{"compound": "iron (110)/SrO-terminated strontium titanate (001)", "method": "r2SCAN+rVV10", "remark": "this method failed a lab check: a work of adhesion's change between two substrates", "work of separation [J/m²]": 1.13, "work of adhesion (at most twice the metal's surface energy) [J/m²]": 1.13, "contact angle [degrees]": 127}
{"compound": "P-3m1 HfS2(0001) on Pmn21 Cu2HgSiS4(010)", "method": "r2SCAN+rVV10", "work of separation [J/m²]": 0.27, "shortest distance across [Å]": 2.44, "interface dipole [eV]": -0.07}